{"formula": "α-cristobalite SiO2(101) with 4.9 single silanols per nm²", "case": "band of the Si-O stretch of OH bonded to Si (mixed with the motion of the slab's own bonds; the lower in wavenumber of 2 such; one mode per cell) at the reacting site after the step O-SiMe3* + HfCl4 → O-HfCl3* + SiMe3Cl (earlier: SiMe3(NMe2) binds at O-H and loses NMe2 as HNMe2), 1.6 nm² cell", "xc": "PBEsol", "remark": "not checked against measurements; the product may have lower forms; rough, from few k-points", "infrared intensity (per cell, summed over both in-plane directions) [km/mol]": 110}
{"formula": "clean Si(001)-2×1", "case": "band of the bend of OH bonded to Ge (one mode per cell) at the reacting site after the step H2O(g) → OH* + H* (at neighbouring atoms of two dimers in one row (bare Ge and bare Ge)), 2.4 nm² cell", "xc": "rev-vdW-DF2", "remark": "not checked against measurements; the product may have lower forms", "infrared intensity (per cell, field normal to the surface) [km/mol]": 30}
{"formula": "β-Si3N4(0001) with 6.0 NH2/nm² and 6.0 NH/nm²", "case": "band of the antisymmetric N-H stretch of weakly hydrogen-bonded NH2 bonded to Si (2 modes per cell) at the reacting site after the step N-MoF5* + NH3 → N-MoF4(NH2)* + HF (earlier: MoF6 binds at N-H and loses F as HF; one surface proton had also moved), 1.5 nm² cell", "xc": "r2SCAN+rVV10", "remark": "not checked against measurements; the product may have lower forms", "infrared intensity (per cell, field normal to the surface) [km/mol]": 8.7}
{"formula": "a-InGaZnO4 with 6.9 surface OH sites per nm²", "case": "band of the Zn-O stretch of O bonded to Ga, In and Zn (mixed with the In-O stretch of O bonded to Ga, In and Zn; skeletal bend at Ga bonded to five O; one mode per cell) at the reacting site before the step O-H* + O-ZnEt* → (O)2Zn* + C2H6 (earlier: ZnEt2 binds at O-H and loses Et as C2H6), 1.2 nm² cell", "xc": "PBEsol", "remark": "not checked against measurements; one small patch, and a learned potential made the glass; rough, from few k-points", "infrared intensity (per cell, summed over both in-plane directions) [km/mol]": 140}
{"formula": "bare Ru(0001)", "case": "band of the Si-H stretch of SiH bonded to three Ru (one mode per cell) at the reacting site after the step SiH3(NiPr2) → SiH3* + NiPr2*, 1.0 nm² cell", "xc": "r2SCAN+rVV10", "remark": "not checked against measurements; the product may have lower forms", "infrared intensity (per cell, field normal to the surface) [km/mol]": 23}
{"formula": "hydroxyl-terminated α-Al2O3(0001) (15.3 μ-OH/nm²)", "case": "band of the O-H stretch of OH bonded to two Al (2 modes per cell) at the reacting site after the step O-H* + O-SiMe2(NMe2)* → (O)2SiMe2* + HNMe2 (earlier: SiMe2(NMe2)2 binds at O-H and loses NMe2 as HNMe2), 1.4 nm² cell", "xc": "PBEsol", "remark": "not checked against measurements; the product may have lower forms; rough, from few k-points", "infrared intensity (per cell, summed over both in-plane directions) [km/mol]": 7.9}
{"formula": "hydroxylated monoclinic HfO2(-111) with terminal and bridging OH densities of 2.3 and 2.3 nm⁻² respectively", "case": "band of the antisymmetric Hf-O stretch of O bonded to three Hf and Mo (mixed with the Mo-O stretch of OH bonded to Hf and Mo; the 3rd highest in wavenumber of 3 such; one mode per cell) at the reacting site after the step O-MoF5* + H2O → O-MoF4(OH)* + HF (earlier: MoF6 binds at O-H and loses F as HF), 1.3 nm² cell", "xc": "rev-vdW-DF2", "remark": "not checked against measurements; other bonds also changed, which the equation doesn't show; the product may have lower forms; less sure, as it couples to atoms that were held", "infrared intensity (per cell, field normal to the surface) [km/mol]": 16}